Ordered Si-for-Cu substitution (1 per 16 Cu sites) in Cu [No. 225] (neutral Cu$_{15}$Si cell of space group Im-3m, uniaxial tension along [110], other stress components relaxed) was studied in DFT (r2SCAN), where its lateral strain ε$_{lat}$ parallel to [001] at 10% axial extension equals -10.7 %.